At the PBEsol ΔSCF on r2SCAN+rVV10 geometries level, a surface Si atom (bonded to 4 Ni and Si, and to W of the adsorbate; 0.1 Å above the adsorbate-free surface's top heavy atom) beside reacted WCl6 (split into Cl4W (on Ni and Si) and 2 × Cl (on Si)) on NiSi(010) (clean surface, Pnma indexing, b = shortest axis) (surface coverage 0.89 nm⁻²) (remark: its lab check passed, but had no case like this; the thin slab distorts; the surface is metastable, as it has a lower form; other products may be lower) shows a Si 2p3/2 BE (vs. E_F, one-point calibration to experiment) of 99.32 eV and a Si 2p3/2 chemical shift referenced to the substrate's own Si 2p3/2 line of -0.44 eV.